Formula, Space group, System, expt., Theory, Remark, Result
tetragonal ordered Ba0.5Sr0.5TiN2, "P4mm, tetragonal", -, -, DFT (r2SCAN), signs depend on the cell's orientation, Pockels coefficient (r33) -2.37 pm/V; Pockels coefficient (r13) -0.37 pm/V; Pockels coefficient (r51) -0.11 pm/V
tetragonal Fe4Zn5, "I4/mmm, tetragonal", -, -, DFT (PBEsol), -, current weighted mean free path at 300 K 15 nm; currents spin polarisation towards the majority 75 %
rhombohedral LuBiO3, "R3c, rhombohedral", -, -, DFT (r2SCAN), signs depend on the cell's orientation, electrons' part of the Pockels coefficient (r33) -0.74 pm/V; electrons' part of the Pockels coefficient (r13) -1.32 pm/V; electrons' part of the Pockels coefficient (r51) -1.36 pm/V; electrons' part of the Pockels coefficient (r22) -0.67 pm/V
tetragonal TmBi2O4I, "P4/mmm, tetragonal", -, -, DFT (r2SCAN), -, rms displacement along one axis at 0 K (Tm) 0.032 Å; rms displacement along one axis at 0 K (Bi) 0.030 Å; rms displacement along one axis at 0 K (O) 0.056 Å; rms displacement along one axis at 0 K (I) 0.044 Å
hexagonal La3(TeO6)(BO3), "P6_3, hexagonal", free carriers (electrons), -, HSE06 + SOC, -, highest power factor over relaxation time (300 K) 3.4 ×10¹⁰ W/(m K² s); highest power factor over relaxation time (600 K) 7.0 ×10¹⁰ W/(m K² s); highest power factor over relaxation time (900 K) 8.0 ×10¹⁰ W/(m K² s)
tetragonal cupric oxide, "P4_2/mmc, tetragonal", -, "CuO (melaconite, C2/c): static permittivity 18.1 (298 K)", PBEsol+U, -, static dielectric constant 10.7
trigonal Ba5Pt2O9, "P321, trigonal", T/K = 600, -, DFT (r2SCAN), -, cubic forces at classical thermal displacements percent of harmonic 24; four phonon percent of heat carrying phonons scattering 11; tunnelling percent of conductivity 42
rhombohedral InHf3F15, "R-3c, rhombohedral", T/K = 300, -, DFT (r2SCAN), -, frequency below which heat is carried in 100 nm grains (50%) 75 cm-1; frequency below which heat is carried in 100 nm grains (90%) 187 cm-1